SOGGA11 gives a neutral Mn-on-Ni antisite (site 3 of 3) in Mn2Fe3Ni5 [P2/m] (30-atom cell) (remark: doubtful) a spin polarisation near the Fermi level of -3.07 %, a net spin moment of the cell of 29.01 μB and a largest spin moment on one atom of 2.314 μB. r²SCAN predicts that a neutral Cu vacancy in Co2CuAl2 [I4/mmm] (25-atom cell) has a density of states within about 0.4 eV of the Fermi level of 0.600 states/eV per atom, a spin polarisation near the Fermi level of -52.37 %, a net spin moment of the cell of 14.36 μB and a largest spin moment on one atom of 1.606 μB.